DFT results

With DFT (r2SCAN), we obtain for Ru5Al6Ge [Immm, no. 71] an EFG tensor eigenvalue V_zz for Ge of 7.50 ×10²¹ V/m², a η of the EFG at Ge of 0.16, a Ge quadrupolar coupling constant C_Q (absolute value) of 35.5 MHz and a highest Ge NQR frequency of 5.91 MHz. With r²SCAN+rVV10, we obtain for RbCuPuTe3 [Cmcm, no. 63] an EFG tensor eigenvalue V_zz for Rb of -0.89 ×10²¹ V/m², a η of the EFG at Rb of 0.33, a Rb quadrupolar coupling constant C_Q (absolute value) of 2.89 MHz, a highest Rb NQR frequency of 1.47 MHz, an EFG tensor eigenvalue V_zz for Cu of -0.098 ×10²¹ V/m² and a η of the EFG at Cu of 0.89. Calculations on Ti4Bi2P [I4/mcm, no. 140] with DFT (r2SCAN) yield an EFG tensor eigenvalue V_zz for Ti of -1.69 ×10²¹ V/m², a η of the EFG at Ti of 0.84, a Ti quadrupolar coupling constant C_Q (absolute value) of 10.1 MHz, a highest Ti NQR frequency of 2.00 MHz, an EFG tensor eigenvalue V_zz for Bi of -18.3 ×10²¹ V/m² and a η of the EFG at Bi of 0.17. Calculations on Cs2KInAs2 [Ibam, no. 72] with r²SCAN+rVV10 yield an EFG tensor eigenvalue V_zz for As of -16.2 ×10²¹ V/m², a η of the EFG at As of 0.06, an As quadrupolar coupling constant C_Q (absolute value) of 122 MHz and a highest As NQR frequency of 61.1 MHz.